{"formula": "NiPd2O2(SeO4)", "sg": "C2/c", "xc": "r2SCAN+U", "nearest neighbours (Se–O) [Å]": 1.80, "nearest neighbours (Ni–O) [Å]": 1.95, "nearest neighbours (Pd–O) [Å]": 1.96}
{"formula": "La3CoTe (lanthanum cobalt telluride)", "sg": "Pnma", "xc": "r2SCAN+rVV10", "nearest neighbours (La–Co) [Å]": 2.28, "nearest neighbours (La–Te) [Å]": 3.35}
{"formula": "Pa2TeCl8", "sg": "C2/m", "xc": "r2SCAN+rVV10", "nearest neighbours (Pa–Cl) [Å]": 2.48, "nearest neighbours (Pa–Te) [Å]": 2.92}
{"formula": "Sc6Ni5Ge (scandium nickel germanide)", "sg": "Immm", "xc": "r2SCAN", "nearest neighbours (Sc–Ni) [Å]": 2.71, "nearest neighbours (Sc–Ge) [Å]": 2.79}
{"formula": "Cs3KBi2O5 (cesium potassium bismuth oxide)", "sg": "Cm", "xc": "r2SCAN+rVV10", "nearest neighbours (Bi–O) [Å]": 2.02, "nearest neighbours (K–O) [Å]": 2.64, "nearest neighbours (Cs–O) [Å]": 2.94}
{"formula": "ordered Cu4Se2.5S0.5", "sg": "F-43m", "xc": "r2SCAN", "nearest neighbours (Cu–S) [Å]": 2.23, "nearest neighbours (Cu–Se) [Å]": 2.35}
{"formula": "intermetallic MgZrSn", "sg": "P4/nmm", "xc": "r2SCAN", "nearest neighbours (Zr–Sn) [Å]": 2.91, "nearest neighbours (Mg–Mg) [Å]": 2.92}
{"formula": "Sr3ZrV2O9 (strontium zirconium vanadium oxide)", "sg": "C2", "xc": "r2SCAN+U", "nearest neighbours (V–O) [Å]": 1.82, "nearest neighbours (Zr–O) [Å]": 2.05, "nearest neighbours (Sr–O) [Å]": 2.66}